First-principles data

We ran r2SCAN+rVV10 on WCl5 adsorbed on a full inhibitor layer of (dimethylamino)trimethylsilane (bound by SiMe3(NMe2) + H* → SiC3H9* + C2H7N; 2.7 per nm²) on amorphous Al$_{2}$O$_{3}$ with 7.2×10¹⁴ OH/cm² (simulation cell cross-section 1.11 nm²) (remark: one patch of a glass that a learned potential made; the slab has a lower form) and found that its minimum Cl(molecule)–H(surface) distance is 2.43 Å, its vertical position of the precursor's W atom relative to the topmost non-hydrogen atom of the unperturbed layer, positive above is 0.5 Å and its sum of the Bader net atomic charges over the adsorbed molecule is -0.01 e. When MoCl5 adsorbed on a full inhibitor layer of 1,3-dimethylimidazol-2-ylidene (bound by IMe + H* → C5H9N2*; 0.7 per nm²) on amorphous SiO$_{2}$ with 4.1×10¹⁴ OH/cm² (simulation cell cross-section 1.45 nm²) is calculated with r2SCAN+rVV10 (remark: one patch of a glass that a learned potential made; the slab has a lower form), the minimum Cl(molecule)–H(surface) distance is 2.16 Å, the minimum Mo(molecule)–O(surface) distance is 1.88 Å, the vertical position of the precursor's Mo atom relative to the topmost non-hydrogen atom of the unperturbed layer, positive above is 0.6 Å and the sum of the Bader net atomic charges over the adsorbed molecule is -0.35 e.